DFT results

compound & space group & system & functional & result \\
\hline
BaAlSi & P-6m2 & - & PET-MAD-S 1.6 (machine-learned potential) & B0 56 GPa \\
CdHgV2O7 & C2 & - & AM05 & hole effective mass (harmonic mean over directions) 1.730 m₀ \\
MgZn2O3 & Cm & Cm order with 44% unlike pairs & LDA & mean atomic volume 11.4 Å³/atom \\
SnGe3 & Cm & - & PBE+SOC & mean density of states in a window of roughly ±0.4 eV centred on EF 0.099 states/eV per atom \\
ordered AlP0.75Sb0.25 & Amm2 & - & SevenNet-l3i5 (machine-learned potential) & B0 66 GPa \\
CdGeCl6 & - & ultrathin sheet, with the lattice vectors of CdSiCl6 & SCAN & calculated band gap 2.91 eV \\
B3InN2As2 & P3m1 & - & LDA & E_f 0.01 eV/atom \\
TlRbPb2I6 & P4/mmm & - & HSE06@PBE & calculated band gap 1.84 eV \\